{"formula": "BaLa5S8", "sg": "I-4, No. 82", "xc": "GGA-PBEsol", "cell volume per atom [Å^3/atom]": 24}
{"formula": "Cu3NO4", "sg": "P-3m1, No. 164", "xc": "rev-vdW-DF2", "cell volume per atom [Å^3/atom]": 10}